Simulation summary

Task: estimate the DFT-r2SCAN result for a suspended 1.26 nm diameter [111]-oriented nanowire of ScAl in Pm-3m (wire stoichiometry Al19Sc19, 38 atoms in the 1D unit cell) (remark: partly reconstructed from the ideal cut; magnetic here, unlike the bulk, perhaps spuriously; functionals differ widely on its moments).
Answer: largest local magnetic moment on any atom 0.18 Bohr magnetons, lowest site magnetic moment (largest moment taken as positive) -0.14 Bohr magnetons and signed sum of atomic magnetic moments in the 38-atom cell 2.13 Bohr magnetons

Task: estimate the DFT-r2SCAN result for cleavage along the (01-12) plane of silicon carbide in P63mc (4H polytype, a corrugated cut whose sides interlock by 0.10 Å, with C outermost on one side and Si on the other).
Answer: maximum local magnetic moment at a rigid opening of 1.05 Å 0.18 Bohr magnetons, maximum local magnetic moment at a rigid opening of 1.4 Å 0.58 Bohr magnetons, maximum local magnetic moment at a rigid opening of 1.9 Å 0.76 Bohr magnetons, maximum local magnetic moment at a rigid opening of 2.6 Å 0.85 Bohr magnetons and maximum local magnetic moment at a rigid opening of 3.6 Å 0.88 Bohr magnetons

Q: What does PBEsol on rescaled r²SCAN geometries give for a free-standing 1.05 nm diameter [110] nanowire of HfN in Fm-3m (24 atoms per repeat, as Hf12N12) (remark: another spin state competes)?
A: The largest local magnetic moment on any atom is 0.28 Bohr magnetons, the lowest site magnetic moment (largest moment taken as positive) is -0.01 Bohr magnetons and the signed sum of atomic magnetic moments in the 24-atom cell is 0.65 Bohr magnetons.

Task: estimate the RPBE on rescaled r²SCAN geometries result for a suspended 0.64 nm diameter [110]-oriented nanowire of trimolybdenum silicide in Pm-3n (wire stoichiometry Mo11Si4, 15 atoms in the 1D unit cell) (remark: functionals differ widely on its moments; its moments gain little, and may vanish with more k-points).
Answer: largest local magnetic moment on any atom 0.00 Bohr magnetons

Task: estimate the DFT-r2SCAN result for (100) cleavage through a layer of substitutional W on Mo sites in molybdenum in Im-3m (W areal density 2.52 nm⁻², i.e. 1 per 4 in-plane primitive cells, uncharged cell, interlayer spacing 1.58 Å at the cut) (remark: r2SCAN probably overstates the clean faces' magnetism).
Answer: maximum local magnetic moment at a rigid opening of 2.2 Å 0.65 Bohr magnetons and largest magnetic moment on any atom after complete rigid separation 0.81 Bohr magnetons

Q: What does RPBE on rescaled r²SCAN geometries give for a free-standing 0.71 nm thick (111) film of Ag in Fm-3m (3 atomic layers, with 6.9 N atoms/nm² adsorbed in an ordered layer on the top face)?
A: The largest local magnetic moment on any atom is 0.00 Bohr magnetons.

Q: What does DFT-r2SCAN give for cleavage along the (11-20) plane of titanium in P63/mmc (fracture between adjacent planes of atoms initially 1.47 Å apart) (remark: in r2SCAN the structure is unstable, or nearly so, even before it's strained; r2SCAN probably overstates the clean faces' magnetism)?
A: The largest magnetic moment on any atom after complete rigid separation is 0.88 Bohr magnetons.

Task: estimate the DFT-r2SCAN result for an isolated 1.5 nm thick (100) slab of triniobium aluminide in Pm-3n (11-layer slab, Al/Nb-terminated on both sides) (remark: magnetic here, unlike the bulk, perhaps spuriously; functionals differ widely on its moments).
Answer: largest local magnetic moment on any atom 0.15 Bohr magnetons, lowest site magnetic moment (largest moment taken as positive) -0.05 Bohr magnetons and signed sum of atomic magnetic moments in the 23-atom cell 0.15 Bohr magnetons